Simulation summary

| Formula | Symmetry | System | Functional | Remark | Result |
|---|---|---|---|---|---|
| SiHCl3 adsorbed on a Ni/Si-terminated NiSi(111) slab already carrying 1.9 dmap per nm² | - | 1.54 nm² cell, dmap: 1-dimethylamino-2-propoxide | r2SCAN+rVV10//rev-vdW-DF2 | the same calculation in rev-vdW-DF2 missed its lab check on clean surfaces; the layer has a lower arrangement that the search missed; the clean surface's cell may differ in width | adsorption energy difference from the bare surface (positive if weaker) 0.01 eV |
| HCl-induced splitting of Zr(OH)F2-OZr(OH)3 (ZrO2 model cluster) at its Zr–O bond under aqueous conditions | - | +3 explicit H2O, 1 M etchant in already associated form, alternative to the lowest route found, entering ligand binds the metal first | PBE0-D3(BJ)/SMD//B3LYP-D4 | this method missed its lab check; the metal has fewer neighbors than in many solids, so may react far more easily than its film; the metal may hold too few waters; ωB97M-V's barriers on metals are below measured ones; forms with a further bridge, which can be much lower, were left out | Gibbs energy of activation at 25 °C taken as the largest increase from the reactants or any preceding minimum 62.1 kJ/mol |
| Au | #225 | Sc_Au at the 1/2⟨110⟩ edge dislocation, Burgers vector b = 1/2⟨110⟩, ξ = ⟨112⟩, glide on (111), linear defect density of 1 per 10.0 Å | PBEsol | - | dNN(Sc) at the dislocation core 2.80 angstrom; Löwdin charge on Sc at the dislocation core 0.22 e; distance from the dislocation core center to the most stable site 1.5 angstrom; excess Voronoi volume of its most stable site in the clean dislocation core 4.0 % |
| o-HfO2 | #29 | Ta-Mg pair (Ta_Hf–Mg_Hf), lowest-energy structure taken separately for each charge | r2SCAN | not checked against measurements | relaxation volume in charge state -2 with the Fermi level at the valence band maximum 1.5 Å^3; relaxation volume at charge -2, Fermi level at the bottom of the conduction band -2.1 Å^3 |
| Ag-doped Σ7 (0001) twist grain boundary in hcp Ru | - | one segregated atom for every 1.33 nm² of boundary | r2SCAN | only its sign was checked against measurements | Rice-Wang strengthening energy per solute atom (positive = strengthening, negative = embrittling), solute in its most stable site on either fracture surface -1.16 eV; change in work of separation per unit area (solute at its most stable site on either fracture surface) -0.14 J/m² |
| BP (space group F-43m) doped with O to 1.3×10²¹ cm⁻³ (3.12% substitution of P) | - | periodic array of neutral dopants, at the undoped r2SCAN lattice, a competing form, site symmetry -43m | r2SCAN | not checked against measurements | energy referenced to the most stable defect geometry with local symmetry 3m 0.58 eV; mean bond distance between the oxygen atom and its first neighbours 1.881 angstrom; distance of O from the ideal lattice position 0.00 angstrom |
| a free-standing (110) film of 8 cation layers cut from monoclinic (P21/c) Hf0.5Zr0.5O2 | - | Hf and Zr in alternate planes, with 3 HF taken up on each face per 38 Å² cell | one-shot HSE06 on r2SCAN+rVV10 orbitals and geometries | this method missed its lab check; sensitive to the arrangement of H; the k-mesh can miss a band edge | IP (bulk VBM, higher-vacuum-level side) 8.81 eV; ionization energy from the bulk VBM at the surface with the lower vacuum level 8.69 eV |
| rutile SnO2 | #136 | Ta-Ga pair (Ta_Sn–Ga_Sn), charge +1, spin 1/2, about Cs symmetry, nucleus: Sn with 6 O at 2.05 to 2.09 Å, 4.86 Å from the atom with the most spin, mean of 2 alike | HSE06 | the isotropic part lacks core polarization | principal ¹¹⁹Sn hyperfine coupling constant of smallest magnitude 11.2 MHz; A(¹¹⁹Sn) principal value (middle in magnitude) 13.0 MHz; largest-magnitude ¹¹⁹Sn A-tensor principal component 13.1 MHz |
| Al2O3/Si(001) interface with a nearby oxygen vacancy | - | 6.7 Å into the amorphous Al2O3 from interface 2, the lower (001) face of Si against Al2O3, at a site bonded to 3 Al, Fermi level at the VBM of Si, against O2 molecules | HISS | one site in one model; a lower structure may be missing; not checked against measurements | defect formation energy in charge state +2 4.55 eV |
| non-crystalline In-Ga oxide of metal composition In:Ga = 1:2 | - | O atom (bonded to 2 In and 1 Ga; 2.85 Å from the defect) at an O vacancy with one H 2.3 Å away (charge -1; as H on metal; the missing O was bonded to 1 In and 3 Ga; the metals nearest to the vacant site are Ga at 1.6 Å, Ga at 1.7 Å, Ga at 2.3 Å, In at 2.7 Å and Ga at 3.3 Å) | LAK on r2SCAN geometries | such values missed their lab check; a learned potential made the glass; metals trap two of the electrons, and in HSE06 such forms are almost never as stable as charge +1 | ¹⁷O C_Q 4.70 MHz |
| amorphous In-Ga-Zn-O (In:Ga:Zn = 1:1:4) | - | O atom (bonded to 1 Ga and 2 Zn; 3.30 Å from the defect) at interstitial H (charge -1; as a hydroxyl; nearest metals Zn at 2.3 Å, Zn at 2.7 Å, Zn at 2.7 Å, Ga at 2.8 Å and In at 2.8 Å) | LAK on r2SCAN geometries | such values missed their lab check; a learned potential made the glass; metals trap two of the electrons, and in HSE06 such forms are almost never as stable as charge +1; includes a lasting rearrangement of the glass | ¹⁷O C_Q 4.21 MHz |
| H-terminated Ge(111) (one H per surface Ge atom) | - | etch step (*Ge)SiBr3 + H2O(g) → *GeH + SiBr3(OH)(g) (H2O breaking the last Si-Ge back bond), computational cell spanning 1.25 nm² in the surface plane | transition-state theory on r2SCAN+rVV10 | this method missed its lab check on barriers | log₁₀ of the barrier-crossing rate (s⁻¹ per free site) from the gas phase at 25 °C and 1 Torr -22.0; log₁₀ of the barrier-crossing rate (s⁻¹ per free site) from the gas phase at 250 °C and 1 Torr -11.8; log₁₀ of the barrier-crossing rate (s⁻¹ per free site) from the gas phase at 600 °C and 1 Torr -6.2; log10 k (k in s⁻¹, reaction from the adsorbed state, 25 °C) -17.0; log10 k (k in s⁻¹, reaction from the adsorbed state, 250 °C) -5.6 |